Simulation summary

[r2SCAN] PdGa3 in Pnma, #62: Fermi-level DOS projected onto Pd 4d orbitals (per eV per Pd atom) = 0.20, Fermi-level DOS projected onto Ga 4s orbitals (per eV per Ga atom) = 0.11, Fermi-level DOS projected onto Ga 4p orbitals (per eV per Ga atom) = 0.19
[r2SCAN] Pr2O2S in P-3m1, #164: Pugh's ratio B/G = 1.94, longitudinal speed of sound = 5.62 km/s, transverse wave speed cT = 3.11 km/s, Debye-averaged speed of sound = 3.46 km/s, Debye temperature θD = 385 K, κ_min = 0.92 W/m·K